Calculated properties

* Pm-3m Sc3InN(100) on C2/m As2Te3(201): r²SCAN+rVV10 (remark: this method failed a lab check: work of separation) work of separation 2.20 J/m^2
* Pt(111)/TaTe4(110), fit 4: r²SCAN+rVV10 work of separation 1.40 J/m^2, shortest film–substrate distance 2.54 angstrom, contact potential difference (CPD) 1.98 eV
* Ti3Al(0001)/LaOF(001): r²SCAN+rVV10 (remark: this method failed a lab check: work of separation) work of separation 1.67 J/m^2
* Pnma LaLuO3(100) on P-4m2 AlGaAs2(112) [zincblende (110)]: r²SCAN+rVV10 work of separation 1.72 J/m^2, shortest film–substrate distance 1.77 angstrom, dipole-induced potential shift at the interface -1.32 eV